Computed values

When Sr2NiGa5Si (space group Pmma) is calculated with r²SCAN, the ρ is 5.45 g/cm^3, the energy relative to competing phases is 50 meV per atom, the atomization energy per atom is 3.50 eV atom⁻¹ and the total density of states (TDOS) at EF is 0.29 per eV per atom. When AgAsSe3 (space group P212121, No. 19) is calculated with r²SCAN+rVV10, the calculated bandgap energy is 1.20 eV. We ran r²SCAN on GeLi2Mn2O5 (space group Pnma, No. 62) and found that its calculated bandgap energy is 1.06 eV. We ran r²SCAN on O5Sr4Zn (space group Cmcm, No. 63) and found that its net spin moment is 0.00 μB/atom. When Mn3Pd2 (space group Immm, No. 71) is calculated with r²SCAN, the compression modulus is 122 GPa. When La2O12Re4Sr (space group R3, No. 146) is calculated with HSE06, the ρ is 8.47 g/cm^3 and the energy relative to competing phases is 71 meV per atom. When MgS3Sr2 (space group P63/mmc, No. 194) is calculated with r²SCAN+rVV10, the net spin moment is 0.00 μB/atom. We ran r²SCAN on B22C4Si3 (space group P1, No. 1) and found that its calculated bandgap energy is 1.91 eV.